Computed values

## CoN (space group F-43m, cubic), ε_[110] = -3%, uniaxial
PET-OMAD-S (machine-learned potential) results
lowest ω_opt(Γ) (< 0 if imaginary): 616.5 cm^-1

## Fe₂ZnGaAl₂ (space group Amm2, orthorhombic)
HSE06 results
density of states N(E) averaged over approximately E_F ± 0.4 eV: 0.260 states/eV per atom